Calculated properties

protonolysis reaction Al(C2H5)I2(g) + HI(g) → AlI3(g) + C2H6(g) / transition-state theory with Eckart tunneling on CCSD(T)//ωB97X-D3(BJ) (remark: the same calculation in ωB97M-V missed its lab check on rates; its basis overbinds saddles with such heavy atoms, so the barrier is probably too low) / base-10 logarithm of the limiting high-pressure rate constant k_∞ in cm³ molecule⁻¹ s⁻¹ at 100 °C -16.6 / base-10 logarithm of the limiting high-pressure rate constant k_∞ in cm³ molecule⁻¹ s⁻¹ at 200 °C -16.1 / base-10 logarithm of the limiting high-pressure rate constant k_∞ in cm³ molecule⁻¹ s⁻¹ at 300 °C -15.7 / base-10 logarithm of the limiting high-pressure rate constant k_∞ in cm³ molecule⁻¹ s⁻¹ at 400 °C -15.4
reaction of MoI4 with SiH2Cl2 to form Mo(SiHCl2)I3 and HI in the gas phase / transition-state theory with Eckart tunneling on PBE0-D3(BJ)//ωB97X-D3(BJ) (ωB97X-V for some structures) (remark: not checked against measurements) / base-10 logarithm of the limiting high-pressure rate constant k_∞ in cm³ molecule⁻¹ s⁻¹ at 100 °C -27.5 / base-10 logarithm of the limiting high-pressure rate constant k_∞ in cm³ molecule⁻¹ s⁻¹ at 200 °C -24.7 / base-10 logarithm of the limiting high-pressure rate constant k_∞ in cm³ molecule⁻¹ s⁻¹ at 300 °C -22.9 / base-10 logarithm of the limiting high-pressure rate constant k_∞ in cm³ molecule⁻¹ s⁻¹ at 400 °C -21.5
gas-phase abstraction Cu(P(CH3)3)(acac) + O → Cu(CH3C(O)CHC(CH2)O)(P(CH3)3) + OH, acac: acetylacetonate / transition-state theory with Eckart tunneling on PW6B95-D3(BJ)//ωB97X-D3(BJ) (remark: not checked against measurements; overstated, as the saddle lies below the reactants; the pair may be trapped as a complex) / base-10 logarithm of the limiting high-pressure rate constant k_∞ in cm³ molecule⁻¹ s⁻¹ at 100 °C -9.2 / base-10 logarithm of the limiting high-pressure rate constant k_∞ in cm³ molecule⁻¹ s⁻¹ at 200 °C -9.2 / base-10 logarithm of the limiting high-pressure rate constant k_∞ in cm³ molecule⁻¹ s⁻¹ at 300 °C -9.5 / base-10 logarithm of the limiting high-pressure rate constant k_∞ in cm³ molecule⁻¹ s⁻¹ at 400 °C -9.8
protonolysis reaction Ta(CH3O)Cl4(g) + CH3OH(g) → Ta(CH3O)2Cl3(g) + HCl(g) / transition-state theory with Eckart tunneling on r²SCAN-D4//ωB97X-D3(BJ) (remark: the same calculation in ωB97M-V missed its lab check on rates; overstated, as the saddle lies below the reactants) / base-10 logarithm of the limiting high-pressure rate constant k_∞ in cm³ molecule⁻¹ s⁻¹ at 100 °C -12.3 / base-10 logarithm of the limiting high-pressure rate constant k_∞ in cm³ molecule⁻¹ s⁻¹ at 200 °C -12.8 / base-10 logarithm of the limiting high-pressure rate constant k_∞ in cm³ molecule⁻¹ s⁻¹ at 300 °C -13.1 / base-10 logarithm of the limiting high-pressure rate constant k_∞ in cm³ molecule⁻¹ s⁻¹ at 400 °C -13.2
protolytic ligand substitution of RhCl3(g) with (CH3)2NNH2(g) that produces Rh(CH3N(CH3)NH)Cl2(g) and releases HCl(g) / transition-state theory with Eckart tunneling on PBE0-D3(BJ)//ωB97X-D3(BJ) (remark: the same calculation in ωB97M-V missed its lab check on rates; in ωB97M-V at 300 °C it's limited by collisions, so only an upper bound; a ground state's spin is unsure; overstated, as the saddle lies below the reactants) / base-10 logarithm of the limiting high-pressure rate constant k_∞ in cm³ molecule⁻¹ s⁻¹ at 100 °C -9.5 / base-10 logarithm of the limiting high-pressure rate constant k_∞ in cm³ molecule⁻¹ s⁻¹ at 200 °C -9.4 / base-10 logarithm of the limiting high-pressure rate constant k_∞ in cm³ molecule⁻¹ s⁻¹ at 300 °C -9.4 / base-10 logarithm of the limiting high-pressure rate constant k_∞ in cm³ molecule⁻¹ s⁻¹ at 400 °C -9.4
the gas-phase ligand exchange Rh(acac)(cod) + SiH(CH3)3 → RhH(cod) + Si(CH3)3(OC(CH3)(CHC(CH3)(O))), acac: acetylacetonate, cod: 1,5-cyclooctadiene / transition-state theory with Eckart tunneling on r²SCAN-D4//ωB97X-D3(BJ) (remark: not checked against measurements) / base-10 logarithm of the limiting high-pressure rate constant k_∞ in cm³ molecule⁻¹ s⁻¹ at 100 °C -28.5 / base-10 logarithm of the limiting high-pressure rate constant k_∞ in cm³ molecule⁻¹ s⁻¹ at 200 °C -25.8 / base-10 logarithm of the limiting high-pressure rate constant k_∞ in cm³ molecule⁻¹ s⁻¹ at 300 °C -24.0 / base-10 logarithm of the limiting high-pressure rate constant k_∞ in cm³ molecule⁻¹ s⁻¹ at 400 °C -22.8
the gas-phase protolysis MoHCp(CO)3 + HCl → MoHCl(CO)3 + CpH / transition-state theory with Eckart tunneling on PBE0-D3(BJ)//ωB97X-D3(BJ) (remark: the same calculation in ωB97M-V missed its lab check on rates) / base-10 logarithm of the limiting high-pressure rate constant k_∞ in cm³ molecule⁻¹ s⁻¹ at 100 °C -32.3 / base-10 logarithm of the limiting high-pressure rate constant k_∞ in cm³ molecule⁻¹ s⁻¹ at 200 °C -28.2 / base-10 logarithm of the limiting high-pressure rate constant k_∞ in cm³ molecule⁻¹ s⁻¹ at 300 °C -25.5 / base-10 logarithm of the limiting high-pressure rate constant k_∞ in cm³ molecule⁻¹ s⁻¹ at 400 °C -23.6
the gas-phase protolysis MoHCl3 + H2 → MoH2Cl2 + HCl / transition-state theory with Eckart tunneling on PW6B95-D3(BJ)//ωB97X-D3(BJ) (remark: the same calculation in ωB97M-V missed its lab check on rates) / base-10 logarithm of the limiting high-pressure rate constant k_∞ in cm³ molecule⁻¹ s⁻¹ at 100 °C -30.2 / base-10 logarithm of the limiting high-pressure rate constant k_∞ in cm³ molecule⁻¹ s⁻¹ at 200 °C -26.2 / base-10 logarithm of the limiting high-pressure rate constant k_∞ in cm³ molecule⁻¹ s⁻¹ at 300 °C -23.6 / base-10 logarithm of the limiting high-pressure rate constant k_∞ in cm³ molecule⁻¹ s⁻¹ at 400 °C -21.7
gas-phase ligand exchange Rh(EtCp)(CO)2 + AlH3 → RhH(CO)2 + AlH2(EtCp) / transition-state theory with Eckart tunneling on PBE0-D3(BJ)//ωB97X-D3(BJ) (remark: not checked against measurements) / base-10 logarithm of the limiting high-pressure rate constant k_∞ in cm³ molecule⁻¹ s⁻¹ at 100 °C -18.9 / base-10 logarithm of the limiting high-pressure rate constant k_∞ in cm³ molecule⁻¹ s⁻¹ at 200 °C -16.3 / base-10 logarithm of the limiting high-pressure rate constant k_∞ in cm³ molecule⁻¹ s⁻¹ at 300 °C -15.2 / base-10 logarithm of the limiting high-pressure rate constant k_∞ in cm³ molecule⁻¹ s⁻¹ at 400 °C -14.9
gas-phase addition of HBr to WOF4 to form W(OH)BrF4 / transition-state theory with Eckart tunneling on r²SCAN-D4//ωB97X-D3(BJ) (remark: not checked against measurements; may be far slower at low pressure) / base-10 logarithm of the limiting high-pressure rate constant k_∞ in cm³ molecule⁻¹ s⁻¹ at 100 °C -22.1 / base-10 logarithm of the limiting high-pressure rate constant k_∞ in cm³ molecule⁻¹ s⁻¹ at 200 °C -20.2 / base-10 logarithm of the limiting high-pressure rate constant k_∞ in cm³ molecule⁻¹ s⁻¹ at 300 °C -19.0 / base-10 logarithm of the limiting high-pressure rate constant k_∞ in cm³ molecule⁻¹ s⁻¹ at 400 °C -18.0
the gas-phase protolysis AlH(CH3)2 + (CH3)2NNH2 → Al(CH3N(CH3)NH)(CH3)2 + H2 / transition-state theory with Eckart tunneling on ωB97M-V//ωB97X-D3(BJ) (remark: this method missed its lab check on rates) / base-10 logarithm of the limiting high-pressure rate constant k_∞ in cm³ molecule⁻¹ s⁻¹ at 100 °C -15.8 / base-10 logarithm of the limiting high-pressure rate constant k_∞ in cm³ molecule⁻¹ s⁻¹ at 200 °C -15.7 / base-10 logarithm of the limiting high-pressure rate constant k_∞ in cm³ molecule⁻¹ s⁻¹ at 300 °C -15.6 / base-10 logarithm of the limiting high-pressure rate constant k_∞ in cm³ molecule⁻¹ s⁻¹ at 400 °C -15.4
the gas-phase protolysis RhClI2 + HI → RhI3 + HCl / transition-state theory with Eckart tunneling on CCSD(T)//ωB97X-D3(BJ) (remark: the same calculation in ωB97M-V missed its lab check on rates; a ground state's spin is unsure; overstated, as the saddle lies below the reactants; its basis overbinds saddles with such heavy atoms, so the barrier is probably too low) / base-10 logarithm of the limiting high-pressure rate constant k_∞ in cm³ molecule⁻¹ s⁻¹ at 100 °C -9.7 / base-10 logarithm of the limiting high-pressure rate constant k_∞ in cm³ molecule⁻¹ s⁻¹ at 200 °C -9.8 / base-10 logarithm of the limiting high-pressure rate constant k_∞ in cm³ molecule⁻¹ s⁻¹ at 300 °C -10.2 / base-10 logarithm of the limiting high-pressure rate constant k_∞ in cm³ molecule⁻¹ s⁻¹ at 400 °C -10.6
the gas-phase ligand exchange Pt(acac)2 + Al(CH3)2Cl → Pt(acac)Cl + Al(acac)(CH3)2, acac: acetylacetonate / transition-state theory with Eckart tunneling on r²SCAN-D4//ωB97X-D3(BJ) (remark: not checked against measurements; overstated, as the saddle lies below the reactants; the pair may be trapped as a complex) / base-10 logarithm of the limiting high-pressure rate constant k_∞ in cm³ molecule⁻¹ s⁻¹ at 100 °C -14.7 / base-10 logarithm of the limiting high-pressure rate constant k_∞ in cm³ molecule⁻¹ s⁻¹ at 200 °C -14.9 / base-10 logarithm of the limiting high-pressure rate constant k_∞ in cm³ molecule⁻¹ s⁻¹ at 300 °C -14.9 / base-10 logarithm of the limiting high-pressure rate constant k_∞ in cm³ molecule⁻¹ s⁻¹ at 400 °C -15.0
the gas-phase oxidative addition Rh(EtCp)(CO) + CH4 → RhH(EtCp)(CH3)(CO) / transition-state theory with Eckart tunneling on PW6B95-D3(BJ)//ωB97X-D3(BJ) (remark: the same calculation in ωB97M-V missed its lab check on rates; overstated, as the saddle lies below the reactants; may be far slower at low pressure) / base-10 logarithm of the limiting high-pressure rate constant k_∞ in cm³ molecule⁻¹ s⁻¹ at 100 °C -11.7 / base-10 logarithm of the limiting high-pressure rate constant k_∞ in cm³ molecule⁻¹ s⁻¹ at 200 °C -12.0 / base-10 logarithm of the limiting high-pressure rate constant k_∞ in cm³ molecule⁻¹ s⁻¹ at 300 °C -12.1 / base-10 logarithm of the limiting high-pressure rate constant k_∞ in cm³ molecule⁻¹ s⁻¹ at 400 °C -12.2
the gas-phase protolysis SiBr3OCH3 + CH3OH → SiBr2(OCH3)2 + HBr / transition-state theory with Eckart tunneling on r²SCAN-D4//ωB97X-D3(BJ) (remark: the same calculation in ωB97M-V missed its lab check on rates) / base-10 logarithm of the limiting high-pressure rate constant k_∞ in cm³ molecule⁻¹ s⁻¹ at 100 °C -22.1 / base-10 logarithm of the limiting high-pressure rate constant k_∞ in cm³ molecule⁻¹ s⁻¹ at 200 °C -20.7 / base-10 logarithm of the limiting high-pressure rate constant k_∞ in cm³ molecule⁻¹ s⁻¹ at 300 °C -19.7 / base-10 logarithm of the limiting high-pressure rate constant k_∞ in cm³ molecule⁻¹ s⁻¹ at 400 °C -18.9
the gas-phase oxidative addition Cu(hfac) + N2H4 → Cu(hfac)(NH2)2, hfac: hexafluoroacetylacetonate / transition-state theory with Eckart tunneling on r²SCAN-D4//ωB97X-D3(BJ) (remark: the same calculation in ωB97M-V missed its lab check on rates; spin-contaminated; may be far slower at low pressure; the pair may be trapped as a complex) / base-10 logarithm of the limiting high-pressure rate constant k_∞ in cm³ molecule⁻¹ s⁻¹ at 100 °C -9.4 / base-10 logarithm of the limiting high-pressure rate constant k_∞ in cm³ molecule⁻¹ s⁻¹ at 200 °C -9.6 / base-10 logarithm of the limiting high-pressure rate constant k_∞ in cm³ molecule⁻¹ s⁻¹ at 300 °C -10.2 / base-10 logarithm of the limiting high-pressure rate constant k_∞ in cm³ molecule⁻¹ s⁻¹ at 400 °C -10.7
Rh(C2H4)2Cp + CH3SH → Rh(C2H4)2(CH3S) + CpH (gas phase) / transition-state theory with Eckart tunneling on PW6B95-D3(BJ)//ωB97X-D3(BJ) (remark: the same calculation in ωB97M-V missed its lab check on rates; part of the path wasn't followed, so the barrier may be higher) / base-10 logarithm of the limiting high-pressure rate constant k_∞ in cm³ molecule⁻¹ s⁻¹ at 100 °C -29.2 / base-10 logarithm of the limiting high-pressure rate constant k_∞ in cm³ molecule⁻¹ s⁻¹ at 200 °C -26.1 / base-10 logarithm of the limiting high-pressure rate constant k_∞ in cm³ molecule⁻¹ s⁻¹ at 300 °C -24.1 / base-10 logarithm of the limiting high-pressure rate constant k_∞ in cm³ molecule⁻¹ s⁻¹ at 400 °C -22.6
Ir(Me-amd)(CO)2 + CH3OH → IrH(Me-amd)(CH3O)(CO)2 (oxidative addition, gas phase), Me-amd: N,N'-dimethylacetamidinate / transition-state theory with Eckart tunneling on ωB97M-V//ωB97X-D3(BJ) (remark: this method missed its lab check on rates; may be far slower at low pressure) / base-10 logarithm of the limiting high-pressure rate constant k_∞ in cm³ molecule⁻¹ s⁻¹ at 100 °C -35.9 / base-10 logarithm of the limiting high-pressure rate constant k_∞ in cm³ molecule⁻¹ s⁻¹ at 200 °C -31.5 / base-10 logarithm of the limiting high-pressure rate constant k_∞ in cm³ molecule⁻¹ s⁻¹ at 300 °C -28.6 / base-10 logarithm of the limiting high-pressure rate constant k_∞ in cm³ molecule⁻¹ s⁻¹ at 400 °C -26.5
protonolysis reaction RuCl2(CO)3(g) + CH3OH(g) → Ru(CH3O)Cl(CO)3(g) + HCl(g) / transition-state theory with Eckart tunneling on ωB97M-V//ωB97X-D3(BJ) (ωB97X-V for some structures) (remark: this method missed its lab check on rates; the pair may be trapped as a complex) / base-10 logarithm of the limiting high-pressure rate constant k_∞ in cm³ molecule⁻¹ s⁻¹ at 100 °C -18.4 / base-10 logarithm of the limiting high-pressure rate constant k_∞ in cm³ molecule⁻¹ s⁻¹ at 200 °C -17.0 / base-10 logarithm of the limiting high-pressure rate constant k_∞ in cm³ molecule⁻¹ s⁻¹ at 300 °C -16.3 / base-10 logarithm of the limiting high-pressure rate constant k_∞ in cm³ molecule⁻¹ s⁻¹ at 400 °C -15.9
gas-phase reaction SiH3N(CH3)2 + CH3CH2OH → SiH2(N(CH3)2)(OCH2CH3) + H2 / transition-state theory with Eckart tunneling on ωB97M-V//ωB97X-D3(BJ) (remark: this method missed its lab check on rates) / base-10 logarithm of the limiting high-pressure rate constant k_∞ in cm³ molecule⁻¹ s⁻¹ at 100 °C -30.3 / base-10 logarithm of the limiting high-pressure rate constant k_∞ in cm³ molecule⁻¹ s⁻¹ at 200 °C -27.2 / base-10 logarithm of the limiting high-pressure rate constant k_∞ in cm³ molecule⁻¹ s⁻¹ at 300 °C -25.2 / base-10 logarithm of the limiting high-pressure rate constant k_∞ in cm³ molecule⁻¹ s⁻¹ at 400 °C -23.7
protolytic ligand substitution of PtCl2(CO)2(g) with CH3C(O)OH(g) that produces Pt(CH3C(O)O)Cl(CO)2(g) and releases HCl(g) / transition-state theory with Eckart tunneling on CCSD(T)//ωB97X-D3(BJ) (remark: the same calculation in ωB97M-V missed its lab check on rates; its basis overbinds saddles with such heavy atoms, so the barrier is probably too low) / base-10 logarithm of the limiting high-pressure rate constant k_∞ in cm³ molecule⁻¹ s⁻¹ at 100 °C -20.2 / base-10 logarithm of the limiting high-pressure rate constant k_∞ in cm³ molecule⁻¹ s⁻¹ at 200 °C -19.1 / base-10 logarithm of the limiting high-pressure rate constant k_∞ in cm³ molecule⁻¹ s⁻¹ at 300 °C -18.5 / base-10 logarithm of the limiting high-pressure rate constant k_∞ in cm³ molecule⁻¹ s⁻¹ at 400 °C -18.0
MoHCl4 + SiH4 → MoH2Cl3 + SiH3Cl (gas-phase ligand exchange) / transition-state theory with Eckart tunneling on PW6B95-D3(BJ)//ωB97X-D3(BJ) (ωB97X-V for some structures) (remark: not checked against measurements) / base-10 logarithm of the limiting high-pressure rate constant k_∞ in cm³ molecule⁻¹ s⁻¹ at 100 °C -19.4 / base-10 logarithm of the limiting high-pressure rate constant k_∞ in cm³ molecule⁻¹ s⁻¹ at 200 °C -18.2 / base-10 logarithm of the limiting high-pressure rate constant k_∞ in cm³ molecule⁻¹ s⁻¹ at 300 °C -17.4 / base-10 logarithm of the limiting high-pressure rate constant k_∞ in cm³ molecule⁻¹ s⁻¹ at 400 °C -16.8
protonolysis reaction Ta(CH3)3Cl2(g) + HCOOH(g) → Ta(HCOO)(CH3)3Cl(g) + HCl(g) / transition-state theory with Eckart tunneling on CCSD(T)//ωB97X-D3(BJ) (remark: the same calculation in ωB97M-V missed its lab check on rates; its basis overbinds saddles with such heavy atoms, so the barrier is probably too low) / base-10 logarithm of the limiting high-pressure rate constant k_∞ in cm³ molecule⁻¹ s⁻¹ at 100 °C -15.7 / base-10 logarithm of the limiting high-pressure rate constant k_∞ in cm³ molecule⁻¹ s⁻¹ at 200 °C -15.5 / base-10 logarithm of the limiting high-pressure rate constant k_∞ in cm³ molecule⁻¹ s⁻¹ at 300 °C -15.4 / base-10 logarithm of the limiting high-pressure rate constant k_∞ in cm³ molecule⁻¹ s⁻¹ at 400 °C -15.2
protonolysis reaction TaBr5(g) + CH3CH2OH(g) → Ta(CH3CH2O)Br4(g) + HBr(g) / transition-state theory with Eckart tunneling on PBE0-D3(BJ)//ωB97X-D3(BJ) (remark: the same calculation in ωB97M-V missed its lab check on rates; overstated, as the saddle lies below the reactants) / base-10 logarithm of the limiting high-pressure rate constant k_∞ in cm³ molecule⁻¹ s⁻¹ at 100 °C -13.2 / base-10 logarithm of the limiting high-pressure rate constant k_∞ in cm³ molecule⁻¹ s⁻¹ at 200 °C -13.5 / base-10 logarithm of the limiting high-pressure rate constant k_∞ in cm³ molecule⁻¹ s⁻¹ at 300 °C -13.7 / base-10 logarithm of the limiting high-pressure rate constant k_∞ in cm³ molecule⁻¹ s⁻¹ at 400 °C -13.8
the gas-phase oxygen transfer Ru(CH3)Cp(CO) + N2O → RuO(CH3)Cp(CO) + N2 / transition-state theory with Eckart tunneling on PW6B95-D3(BJ)//ωB97X-D3(BJ) (remark: the same calculation in ωB97M-V missed its lab check on rates; spin-contaminated; needs a change of spin, so may be far slower; a far lower saddle may exist) / log10(k_∞/cm³ molecule⁻¹ s⁻¹) at 100 °C on the singlet surface -21.5 / log10(k_∞/cm³ molecule⁻¹ s⁻¹) at 200 °C on the singlet surface -19.9 / log10(k_∞/cm³ molecule⁻¹ s⁻¹) at 300 °C on the singlet surface -18.8 / log10(k_∞/cm³ molecule⁻¹ s⁻¹) at 400 °C on the singlet surface -18.1
gas-phase addition of H2S to MoO2Cl2 to form MoO(OH)(SH)Cl2 / transition-state theory with Eckart tunneling on r²SCAN-D4//ωB97X-D3(BJ) (remark: not checked against measurements; may be far slower at low pressure) / base-10 logarithm of the limiting high-pressure rate constant k_∞ in cm³ molecule⁻¹ s⁻¹ at 100 °C -22.8 / base-10 logarithm of the limiting high-pressure rate constant k_∞ in cm³ molecule⁻¹ s⁻¹ at 200 °C -21.0 / base-10 logarithm of the limiting high-pressure rate constant k_∞ in cm³ molecule⁻¹ s⁻¹ at 300 °C -19.7 / base-10 logarithm of the limiting high-pressure rate constant k_∞ in cm³ molecule⁻¹ s⁻¹ at 400 °C -18.8
BH(CH3)2 + SiH4 → BH2CH3 + SiH3CH3 (gas-phase ligand exchange) / transition-state theory with Eckart tunneling on CCSD(T)//ωB97X-D3(BJ) (remark: not checked against measurements) / base-10 logarithm of the limiting high-pressure rate constant k_∞ in cm³ molecule⁻¹ s⁻¹ at 100 °C -28.4 / base-10 logarithm of the limiting high-pressure rate constant k_∞ in cm³ molecule⁻¹ s⁻¹ at 200 °C -25.4 / base-10 logarithm of the limiting high-pressure rate constant k_∞ in cm³ molecule⁻¹ s⁻¹ at 300 °C -23.3 / base-10 logarithm of the limiting high-pressure rate constant k_∞ in cm³ molecule⁻¹ s⁻¹ at 400 °C -21.9
homogeneous gas reaction Al(C2H5)3 + F → Al(CH3CH)(C2H5)2 + HF (abstraction by F) / transition-state theory with Eckart tunneling on r²SCAN-D4//ωB97X-D3(BJ) (remark: in ωB97M-V at 300 °C it's limited by collisions, so only an upper bound; overstated, as the saddle lies below the reactants; the pair may be trapped as a complex) / base-10 logarithm of the limiting high-pressure rate constant k_∞ in cm³ molecule⁻¹ s⁻¹ at 100 °C -9.3 / base-10 logarithm of the limiting high-pressure rate constant k_∞ in cm³ molecule⁻¹ s⁻¹ at 200 °C -9.2 / base-10 logarithm of the limiting high-pressure rate constant k_∞ in cm³ molecule⁻¹ s⁻¹ at 300 °C -9.2 / base-10 logarithm of the limiting high-pressure rate constant k_∞ in cm³ molecule⁻¹ s⁻¹ at 400 °C -9.1
protonolysis reaction Ni(CH2CHCH2)2(g) + CH3SH(g) → Ni(CH2CHCH2)(CH3S)(g) + CH3CHCH2(g) / transition-state theory with Eckart tunneling on PBE0-D3(BJ)//ωB97X-D3(BJ) (remark: the same calculation in ωB97M-V missed its lab check on rates) / base-10 logarithm of the limiting high-pressure rate constant k_∞ in cm³ molecule⁻¹ s⁻¹ at 100 °C -16.5 / base-10 logarithm of the limiting high-pressure rate constant k_∞ in cm³ molecule⁻¹ s⁻¹ at 200 °C -16.0 / base-10 logarithm of the limiting high-pressure rate constant k_∞ in cm³ molecule⁻¹ s⁻¹ at 300 °C -15.7 / base-10 logarithm of the limiting high-pressure rate constant k_∞ in cm³ molecule⁻¹ s⁻¹ at 400 °C -15.5
gas-phase ligand exchange Ni(dmap)2 + Si2H6 → NiH(dmap) + CH3N(CH3)CH2CH(CH3)OSiH2SiH3, dmap: 1-dimethylamino-2-propoxide / transition-state theory with Eckart tunneling on PBE0-D3(BJ)//ωB97X-D3(BJ) (remark: not checked against measurements; needs a change of spin, so may be far slower; a path in another spin may be far faster) / base-10 logarithm of the bimolecular rate constant in cm³ molecule⁻¹ s⁻¹ for the triplet path at 100 °C in the high-pressure limit -16.9 / base-10 logarithm of the bimolecular rate constant in cm³ molecule⁻¹ s⁻¹ for the triplet path at 200 °C in the high-pressure limit -15.1 / base-10 logarithm of the bimolecular rate constant in cm³ molecule⁻¹ s⁻¹ for the triplet path at 300 °C in the high-pressure limit -14.9 / base-10 logarithm of the bimolecular rate constant in cm³ molecule⁻¹ s⁻¹ for the triplet path at 400 °C in the high-pressure limit -14.8
reaction of SiH2I2 with Si2Cl6 to form SiH2ISiCl3 and SiCl3I in the gas phase / transition-state theory with Eckart tunneling on PW6B95-D3(BJ)//ωB97X-D3(BJ) (remark: not checked against measurements; a lower saddle may exist) / base-10 logarithm of the limiting high-pressure rate constant k_∞ in cm³ molecule⁻¹ s⁻¹ at 100 °C -53.2 / base-10 logarithm of the limiting high-pressure rate constant k_∞ in cm³ molecule⁻¹ s⁻¹ at 200 °C -45.2 / base-10 logarithm of the limiting high-pressure rate constant k_∞ in cm³ molecule⁻¹ s⁻¹ at 300 °C -40.0 / base-10 logarithm of the limiting high-pressure rate constant k_∞ in cm³ molecule⁻¹ s⁻¹ at 400 °C -36.3
protonolysis reaction SiCl(CH3)2(NH2)(g) + NH3(g) → SiCl(CH3)(NH2)2(g) + CH4(g) / transition-state theory with Eckart tunneling on PW6B95-D3(BJ)//ωB97X-D3(BJ) (remark: the same calculation in ωB97M-V missed its lab check on rates) / base-10 logarithm of the limiting high-pressure rate constant k_∞ in cm³ molecule⁻¹ s⁻¹ at 100 °C -37.5 / base-10 logarithm of the limiting high-pressure rate constant k_∞ in cm³ molecule⁻¹ s⁻¹ at 200 °C -32.7 / base-10 logarithm of the limiting high-pressure rate constant k_∞ in cm³ molecule⁻¹ s⁻¹ at 300 °C -29.5 / base-10 logarithm of the limiting high-pressure rate constant k_∞ in cm³ molecule⁻¹ s⁻¹ at 400 °C -27.1